amorphous indium gallium oxide with an atomic In:Ga ratio of 1:1, O atom (bonded to 3 In and 1 Ga; 3.29 Å from the defect) at interstitial H (charge -1; as H on metal; nearest metals Ga at 1.7 Å, Ga at 2.0 Å, In at 3.1 Å, In at 3.1 Å and In at 3.3 Å)
functional: r2SCAN meta-GGA
remark: not checked against measurements; a learned potential made the glass; usually not the lowest form at this charge; without the cell's charged background, about 0.2 eV higher per unit of positive charge; with the core hole its sign may differ
O 1s binding energy shift in the initial-state approximation, relative to the O mean in the pristine film: 0.62 eV
O 1s BE shift (initial state only, same atom, defective minus pristine): -0.01 eV

amorphous indium zinc oxide with an atomic In:Zn ratio of 1:3, O atom (bonded to 1 In and 3 Zn; 3.87 Å from the defect) at interstitial H (charge -1; as H on metal; nearest metals Zn at 1.6 Å, Zn at 1.7 Å, Zn at 2.7 Å, In at 2.9 Å and Zn at 3.2 Å)
functional: r2SCAN meta-GGA
remark: not checked against measurements; a learned potential made the glass; usually not the lowest form at this charge; includes a lasting rearrangement of the glass; without the cell's charged background, about 0.2 eV higher per unit of positive charge; with the core hole its sign may differ
O 1s binding energy shift in the initial-state approximation, relative to the O mean in the pristine film: -0.18 eV
O 1s BE shift (initial state only, same atom, defective minus pristine): -0.03 eV

amorphous oxide with a metal composition of In:Ga:Zn = 2:1:3, O atom (neighbours Ga at 1.84 Å (which has 4 O), Zn at 2.00 Å (4 O), In at 2.14 Å (6 O), In at 2.36 Å (6 O)), quenched structure 5, no defects
functional: r2SCAN meta-GGA
remark: not checked against measurements; a learned potential made the glass
O 1s binding energy shift in the initial-state approximation, relative to the O mean in the pristine film: 0.33 eV

amorphous indium gallium oxide with an atomic In:Ga ratio of 1:5, O atom (bonded to 1 In and 2 Ga; 3.42 Å from the defect) at interstitial H (charge -1; as H on metal; nearest metals Ga at 1.5 Å, In at 2.3 Å, Ga at 2.3 Å, Ga at 3.5 Å and Ga at 3.5 Å)
functional: r2SCAN meta-GGA
remark: not checked against measurements; a learned potential made the glass; usually not the lowest form at this charge; includes a lasting rearrangement of the glass; without the cell's charged background, about 0.2 eV higher per unit of positive charge; with the core hole its sign may differ
O 1s binding energy shift in the initial-state approximation, relative to the O mean in the pristine film: -0.08 eV
O 1s BE shift (initial state only, same atom, defective minus pristine): -0.08 eV

amorphous oxide with a metal composition of In:Ga:Zn = 2:1:1, O atom (bonded to 1 In, 1 Ga and 1 Zn; 2.71 Å from the defect) at an O vacancy (charge +2; the missing O was bonded to 2 Ga and 1 Zn; nearest metals Ga at 1.8 Å, Zn at 1.9 Å, Ga at 2.7 Å, Ga at 2.7 Å and Ga at 3.4 Å)
functional: r2SCAN meta-GGA
remark: not checked against measurements; a learned potential made the glass; without the cell's charged background, about 0.2 eV higher per unit of positive charge; with the core hole its sign may differ
O 1s binding energy shift in the initial-state approximation, relative to the O mean in the pristine film: 0.12 eV
O 1s BE shift (initial state only, same atom, defective minus pristine): -0.27 eV

amorphous oxide with a metal composition of In:Ga:Zn = 5:1:3, O atom (bonded to 2 In and 2 Zn; to 3 In and 2 Zn without the defect; 2.63 Å from the defect) at an O vacancy holding one H (charge -1; as H on metal; the missing O was bonded to 3 In and 1 Zn; nearest metals In at 2.0 Å, In at 2.0 Å, Zn at 2.3 Å, In at 2.5 Å and In at 3.7 Å)
functional: r2SCAN meta-GGA
remark: not checked against measurements; a learned potential made the glass; it may ionize in a larger cell; metals trap two of the electrons, and in HSE06 such forms are almost never as stable as charge +1; without the cell's charged background, about 0.2 eV higher per unit of positive charge; with the core hole its sign may differ
O 1s binding energy shift in the initial-state approximation, relative to the O mean in the pristine film: -0.11 eV
O 1s BE shift (initial state only, same atom, defective minus pristine): 0.06 eV

non-crystalline InGaZnO₄ formed by cooling at 270 kelvin per picosecond, O atom (bonded to 1 In and 2 Zn; 3.77 Å from the defect) at two interstitial H from a split H2 (charge 0; as one H on metal and a hydroxyl; the metals nearest to either H are Zn at 1.7 Å, In at 2.1 Å, Zn at 2.5 Å, Zn at 2.5 Å and In at 2.7 Å)
functional: r2SCAN meta-GGA
remark: not checked against measurements; a learned potential made the glass; with the core hole its sign may differ
O 1s binding energy shift in the initial-state approximation, relative to the O mean in the pristine film: -0.04 eV
O 1s BE shift (initial state only, same atom, defective minus pristine): 0.13 eV

amorphous oxide with a metal composition of In:Ga:Zn = 3:2:1, O atom (bonded to 1 In, 1 Ga and 2 Zn; 3.87 Å from the defect) at interstitial H (charge +1; as a hydroxyl; nearest metals Ga at 2.5 Å, In at 2.6 Å, In at 2.8 Å, In at 3.1 Å and In at 3.3 Å)
functional: r2SCAN meta-GGA
remark: not checked against measurements; a learned potential made the glass; without the cell's charged background, about 0.2 eV higher per unit of positive charge; with the core hole its sign may differ
O 1s binding energy shift in the initial-state approximation, relative to the O mean in the pristine film: 0.35 eV
O 1s BE shift (initial state only, same atom, defective minus pristine): 0.14 eV

amorphous indium gallium oxide with an atomic In:Ga ratio of 2:1, O atom (bonded to 2 In and 1 Ga; 3.85 Å from the defect) at interstitial H (charge -1; as a hydroxyl; nearest metals Ga at 2.4 Å, In at 2.5 Å, In at 2.7 Å, In at 2.9 Å and In at 3.0 Å)
functional: r2SCAN meta-GGA
remark: not checked against measurements; a learned potential made the glass; the structure isn't a minimum in HSE06; it may ionize in a larger cell; metals trap two of the electrons, and in HSE06 such forms are almost never as stable as charge +1; without the cell's charged background, about 0.2 eV higher per unit of positive charge; with the core hole its sign may differ
O 1s binding energy shift in the initial-state approximation, relative to the O mean in the pristine film: -0.07 eV
O 1s BE shift (initial state only, same atom, defective minus pristine): -0.04 eV

non-crystalline In₂O₃, O atom (of a hydroxyl; neighbours In at 2.10 Å (which has 5 O), In at 2.27 Å (6 O); H at 0.981 Å; 0.98 Å from the defect) at interstitial H (charge +1; as a hydroxyl; nearest metals In at 2.6 Å, In at 2.6 Å, In at 2.6 Å, In at 2.7 Å and In at 2.8 Å)
functional: r2SCAN meta-GGA
remark: not checked against measurements; a learned potential made the glass; without the cell's charged background, about 0.2 eV higher per unit of positive charge; with the core hole its sign may differ
O 1s binding energy shift in the initial-state approximation, relative to the O mean in the pristine film: 0.56 eV
O 1s BE shift (initial state only, same atom, defective minus pristine): 0.92 eV

amorphous oxide with a metal composition of In:Ga:Zn = 1:1:2, O atom (neighbours Zn at 1.92 Å (which has 3 O), Ga at 1.93 Å (4 O), Zn at 2.11 Å (5 O), In at 2.17 Å (6 O); 2.55 Å from the defect) at an O vacancy holding one H (charge -1; as H on metal; the missing O was bonded to 1 In, 1 Ga and 2 Zn; nearest metals In at 1.7 Å, Zn at 2.1 Å, Zn at 2.2 Å, Ga at 2.6 Å and Ga at 3.5 Å)
functional: r2SCAN meta-GGA
remark: not checked against measurements; a learned potential made the glass; metals trap two of the electrons, and in HSE06 such forms are almost never as stable as charge +1; without the cell's charged background, about 0.2 eV higher per unit of positive charge; with the core hole its sign may differ
O 1s binding energy shift in the initial-state approximation, relative to the O mean in the pristine film: -0.07 eV
O 1s BE shift (initial state only, same atom, defective minus pristine): -0.86 eV

amorphous In-Ga-Zn oxide (In:Ga:Zn = 2:3:1), O atom (bonded to 3 Ga; 3.44 Å from the defect) at interstitial H (charge +1; as a hydroxyl; nearest metals Ga at 2.5 Å, In at 2.6 Å, Ga at 2.7 Å, In at 2.9 Å and Ga at 2.9 Å)
functional: r2SCAN meta-GGA
remark: not checked against measurements; a learned potential made the glass; without the cell's charged background, about 0.2 eV higher per unit of positive charge; with the core hole its sign may differ
O 1s binding energy shift in the initial-state approximation, relative to the O mean in the pristine film: 0.13 eV
O 1s BE shift (initial state only, same atom, defective minus pristine): 0.01 eV